DFT results

Q: What does r2SCAN+rVV10 give for a top Cu atom (originally bonded to 3 Br) carrying 1 PMe3 on CuBr(110) (1.78 nm² cell) (remark: the whole slab distorted, so it may not be the real surface)?
A: The Bader charge of the Cu atom is 0.43 e, the total Bader charge of the ligands is 0.25 e, the outward displacement of the Cu atom is 0.92 Å, the length of the Cu atom's shortest bond to the surface is 2.45 Å and the number of the Cu atom's remaining bonds to the surface is 3.